First-principles data

Q: What does r2SCAN+U give for triclinic Mg$_{3}$Mn$_{5}$O$_{4}$(BO$_{3}$)$_{4}$ in P1, No. 1?
A: The other spins edge below the valence band top is 0.73 eV and the other spins edge above the conduction band bottom is 0.11 eV.

Task: estimate the r2SCAN+U result for tetragonal Na3UF8 in I4/mmm.
Answer: other spins edge below the valence band top 1.99 eV and other spins edge above the conduction band bottom 0.72 eV